At the r2SCAN shifted to the HSE06 gap + spin-orbit coupling level, bismuthinite (bismuth trisulfide) shows a refractive index for 589 nm light polarised parallel to the a-axis of 4.11, a refractive index n_b at 589 nm of 5.08 and a refractive index at 589 nm for light polarized along c of 4.78.
At the r2SCAN meta-GGA level, ScZrAg [Cmcm, no. 63] shows a DOS at E_F of 0.91 per eV per atom.
According to r2SCAN meta-GGA, MnZnB [Cmcm] has a total magnetic moment per atom of 0.00 μB/atom.
According to HSE06 hybrid DFT, ScInS3 [P2_1/m, no. 11] has a computed direct band gap of 2.81 eV and a computed SOC-corrected band gap of 2.75 eV.